Calculated properties

1. alpha-quartz SiO2 in P3221, Sc on Si's site: DD-RSH-CAM scandium displacement from the lattice site in the +3 charge state 2.22 Å